CsCoCl4 in C2/c was studied in HSE06, where its theoretical band gap equals 3.32 eV.
Within PBEsol, the sodium lithium manganese oxide NaLiMnO2 in Amm2, #38 is found to have a volume of 12.0 A^3/atom.